Calculated properties

At the HSE06-D3(BJ)//r²SCAN+rVV10 level, the reaction O-SnBr3* + H2O → O-SnBr2(OH)* + HBr (co-reactant's ligand exchange; following O-H* + SnBr4 → O-SnBr3* + HBr; the grafted Sn is bonded to one O of the surface) on α-cristobalite SiO2(101) with 4.9 single silanols per nm² (1.63 nm² cell) (remark: r2SCAN+rVV10 missed its lab check on barriers) shows an activation barrier (from the adsorbed state) of 1.15 eV, a transition-state energy (relative to the separated reactants) of 0.25 eV, a reverse barrier (from the adsorbed products) of 0.10 eV and an overall barrier (largest rise from any state to a later one, desorption included) of 1.55 eV.
At the DFT-r2SCAN level, an O atom (bonded to 2 In, 1 Ga and 1 Zn; 3.08 Å from the defect) at an O vacancy (charge 0; the missing O was bonded to 1 In, 1 Ga and 2 Zn; nearest metals Ga at 1.5 Å, Zn at 1.7 Å, Zn at 2.1 Å, In at 2.4 Å and Zn at 3.4 Å) in amorphous 4:2:3 indium-gallium-zinc oxide (remark: not checked against measurements; a learned potential made the glass; with the core hole its sign may differ) shows an initial-state O 1s binding-energy shift (relative to its element's mean in the defect-free film) of 0.07 eV and an initial-state O 1s binding-energy shift (relative to the same atom without the defect) of -0.13 eV.
At the DFT-HSE06 level, Ge dangling-bond defect of the Ge_2O≡Ge type near the interface of GeO₂ on Ge(001) (0.9 Å into the Ge from interface 1, total charge 0, reaction: among the atoms of Ge-H + HCl, a step that breaks Ge-H and O-H and forms Ge-Cl and H-H) (remark: one path at one site in one model; the products have a lower arrangement; not checked against measurements) shows a reaction energy (final less initial state) of 1.06 eV.
According to r²SCAN on HSE06 geometries, a defect pair of substitutional fluorine on the oxygen site and substitutional zinc on the indium site in bixbyite diindium trioxide in Ia-3, no. 206 (charge +1, spin 1/2, on the In site with 6 O at a mean 2.19 Å, about C1 symmetry, nucleus: O with 1 Zn at 2.06 Å and 3 In at 2.22 to 2.38 Å, with the most spin) (remark: in a test radical the isotropic part was over 25% off the all-electron value) has an isotropic ¹⁷O hyperfine coupling a of -61.8 MHz and an axial ¹⁷O hyperfine coupling b (A∥ = a + 2b) of -58.6 MHz.
At the DFT (LDA) level, wurtzite-structure Zn₀.₆₇Mg₀.₃₃O with 4.17% cation-site occupancy by indium and 2.08% charge-compensating metal-site vacancies (stress-free, one quasi-random Zn29Mg16In2O48 cell) (remark: not checked against measurements) shows a static permittivity perpendicular to c (at fixed strain) of 7.69 and a static permittivity along c (at fixed strain) of 9.75.
According to rev-vdW-DF2, the reaction Ir(EtCp)(chd)* → Ir(EtCp)* + chd* on Ir(111) precovered with 5.6 NH per nm² (1.61 nm² cell, chd: 1,3-cyclohexadiene) (remark: this method missed its lab check on clean surfaces' barriers; the surface itself rearranges; counts from the reactant's rearranged layer; the top may be too high, as its layer is in a higher form than the reactant's; the search may have missed a lower arrangement of the layer; DFT didn't follow the whole path) has an energy of the transition state relative to the gas-phase reactant of 1.50 eV.
At the DD-r²SCAN level, a defect pair of substitutional nitrogen on the oxygen site and an interstitial hydrogen atom in ZnO (zinc monoxide) (net spin 1 μB at charge +3 and 0 μB at charge +2) (remark: one charge is never the lowest (negative U); the pair isn't bound at some charges) shows a mass-weighted displacement ΔQ between the charge states (+3/+2) of 3.15 amu^½ Å and a largest displacement of an atom between the charge states (+3/+2) of 0.20 Å.
According to PBEsol ΔSCF on r²SCAN geometries, a palladium substitutional in Ge (germanium) (at the measured lattice, charge -2, atom: Ge with 1 Pd at 2.38 Å and 3 Ge at 2.43 to 2.46 Å, 2.4 Å from the defect) (remark: such values missed their lab check; the ground state's spin is unsure; one k-point can split like atoms by about 0.3 eV; less sure, as charge may have moved towards the hole) has a core-level Ge 2p binding-energy shift (relative to the perfect crystal) of -0.95 eV.
According to r²SCAN ΔSCF on r²SCAN+rVV10 geometries, a surface Ti atom (bonded to 5 O, and to O of the adsorbate; 2.6 Å below the adsorbate-free surface's top heavy atom) beside intact adsorbed MeOH on chlorinated rutile TiO2(110), with 2.6 terminal Cl and 2.6 bridging Cl per nm² (coverage 0.87 per nm²) (remark: its lab check passed, but had no case like this; the substrate's Ti line converged slowly; less sure, as electrons probably drifted into a level that the hole pulls down; less sure for a transition metal in a compound) has a core-level Ti 2p3/2 binding-energy shift (relative to the substrate's own line) of 0.12 eV and a final-state (screening) part of the Ti 2p3/2 shift (relative to the substrate's own line) of 0.06 eV.
According to r²SCAN on HSE06 geometries, substitutional tungsten on the gallium site in monoclinic gallium sesquioxide (charge 0, spin 3/2, on the Ga site with 6 O at a mean 2.00 Å, about Cs symmetry, nucleus: W with 6 O at 2.07 to 2.14 Å, part of the defect and with the most spin) has a net spin on the atom (in its Voronoi cell) of 2.226 electrons.
At the r²SCAN+rVV10 level, rhodium (100) surface, bare before adsorption, with 20.9 × 10¹⁴ H atoms/cm² adsorbed (1.15 nm² cell) (remark: its electronic state is in doubt; r2SCAN+rVV10's magnetism here may be an artefact) shows a number of broken back bonds in the cell of 0.
According to DFT-r2SCAN, a defect pair of an arsenic antisite on the gallium site and substitutional boron on the gallium site in GaAs (gallium monoarsenide) (charge +1, Cs symmetry, local vibrational mode: the highest of 3) has a harmonic wavenumber of 501 cm-1, a harmonic wavenumber (64-site cell, one k-point) of 516 cm-1 and a harmonic wavenumber (¹⁰B in place of ¹¹B at the defect's B) of 523 cm-1.
According to RPBE//rev-vdW-DF2, TaF₅(ads) → TaF₄(ads) + F(ads) on Al₃Ta(110) (Al termination, Al precoverage 17.2 nm⁻²) (1.4 nm² cell) (remark: the reactant is unbound in this method, so this means little) has an activation barrier from the adsorbed reactant of 0.45 eV.
At the HSE06 ΔSCF on r²SCAN+rVV10 geometries level, an O atom (bonded to H and C, and to La of the surface; accepting 2 H bonds from O, donating an H bond to O) of intact adsorbed iPrOH on hydroxylated hexagonal La2O3(0001), with 10.0 OH per nm² (coverage 0.83 per nm²) (remark: its lab check passed, but had no case like this; one of several forms of this termination; the surface is metastable, as it has a lower form; a little less sure, as it converged slowly) shows a core-level O 1s binding energy (from the vacuum level of the adsorbate-free surface, calibrated to one measured line) of 535.81 eV.
At the RPBE//rev-vdW-DF2 level, CH₃NC(CH₃)O(ads) → CH₃C(O)NCH₂(ads) + H(ads) on the Cu(111) surface shows an activation barrier from the adsorbed reactant of 1.66 eV.
According to DFT-r2SCAN, an In atom (bonded to 5 O; to 4 O without the defect; 3.41 Å from the defect) at an O vacancy with one H 3.4 Å away (charge -1; as H on metal; the missing O was bonded to 3 In and 1 Zn; the metals nearest to the vacant site are Zn at 1.6 Å, In at 1.9 Å, In at 1.9 Å, In at 2.8 Å and In at 3.4 Å) in a-In-Zn-O (cation ratio In:Zn = 1:1) (remark: such values missed their lab check, which had only other elements; a learned potential made the glass; it may ionize in a larger cell; metals trap two of the electrons, and in HSE06 such forms are almost never as stable as charge +1) has a quadrupole coupling C_Q of ¹¹⁵In of -179 MHz and a field-gradient asymmetry η of 0.71.
According to DD-PBE0, oxygen interstitial defect in amorphous In-Ga-Zn oxide of metal composition In:Ga:Zn = 1:2:1 (at a site where it rests at charge 0 as a peroxide ion, with O bonded to In at 2.11 Å, Zn at 2.11 Å, and O bonded to Ga at 1.85 Å, In at 2.32 Å) (remark: a learned potential made the glass; not checked against measurements, and a related check on crystals missed; a single hole may be bound too weakly; one site in one model) has a transition level below conduction band (0/-1) of 1.67 eV.
According to DFT-r2SCAN, substitutional hydrogen on the tellurium site in ZnTe (zinc telluride) (charge +1, H relaxed off the site, like an interstitial beside a vacancy) has an on-site force constant of H (softest direction) of 1.4 eV/Å², an on-site force constant of H (intermediate direction) of 2.0 eV/Å² and an on-site force constant of H (stiffest direction) of 4.5 eV/Å².
At the r²SCAN ΔSCF on r²SCAN+rVV10 geometries level, a Ga atom (bonded to 3 C, and to O of the surface) of intact adsorbed GaEt3 on β-Si3N4(0001) with 6.0 OH and 6.0 NH per nm² (coverage 0.67 per nm²) (remark: its lab check passed, but had no case like this; the surface is metastable, as it has a lower form; its calibration, in a metal, may not carry over) shows a core-level Ga 2p3/2 binding energy (from the vacuum level of the adsorbate-free surface, calibrated to one measured line) of 1121.54 eV.
At the HSE06 on r²SCAN geometries level, an O atom (bonded to 3 In and 1 Ga; to 3 In without the defect; 2.64 Å from the defect) at an O vacancy holding one H (charge -1; as H on metal; the missing O was bonded to 3 In and 1 Ga; nearest metals In at 2.2 Å, In at 2.6 Å, Ga at 2.7 Å, In at 2.8 Å and In at 3.3 Å) in amorphous 5:1:6 indium-gallium-zinc oxide (remark: such values missed their lab check; a learned potential made the glass; it may ionize in a larger cell; metals trap two of the electrons, and in HSE06 such forms are almost never as stable as charge +1) shows a quadrupole coupling C_Q of ¹⁷O of 2.61 MHz.
At the binary-encounter-Bethe (BEB) theory on Hartree-Fock orbitals with an ωB97M-V threshold level, gaseous Cu(nacnac)(NCMe) (name: (acetonitrile)(N,N'-dimethyl-2,4-pentanediiminato)copper) (remark: not checked against measurements) shows a peak total electron-impact ionization cross section of 28.7 Å² and an electron energy at the peak of the ionization cross section of 86 eV.
At the harmonic transition-state theory on rev-vdW-DF2 level, the reaction cyclo[C(CH2CH3)(SiI2)CHCHCHCH]* → cyclo[C(CH2CH3)(SiI)CHCHCHCH]* + I* on Co/Si-terminated CoSi2(110) (remark: this method missed its lab check on barriers) shows a log10 of the forward rate constant in s⁻¹ (200 °C) of 11.9, a log10 of the forward rate constant in s⁻¹ (300 °C) of 12.1, a log10 of the forward rate constant in s⁻¹ (400 °C) of 12.2 and a log10 of the backward rate constant in s⁻¹ (300 °C, per site at unit coverages) of 8.8.
At the HISS level, N-on-O substitutional defect near the amorphous SiO₂/amorphous InGaZnO₄ heterointerface (3.0 Å into the amorphous InGaZnO4 from interface 1, at a site bonded to 1 Ga + 1 In + 2 Zn) (remark: one site in one model; the glass itself may hold the carrier; includes a wider rearrangement of the stack; not converged with the cell's size; an unsure charge correction; the same calculation in HSE06 missed its lab check) shows a transition level above valence band of amorphous InGaZnO4 (+5/-1) of 2.82 eV.
According to TASK, W on Si's site near the interface of SiO2 on Si(001) (model 3) (1.4 Å into the amorphous SiO2 from interface 2, at a site bonded to 4 O) (remark: one site in one model; shallow levels aren't counted) has a stable charge with the Fermi level at the VBM of Si of 1 e and a stable charge with the Fermi level at the CBM of Si of 0.00 e.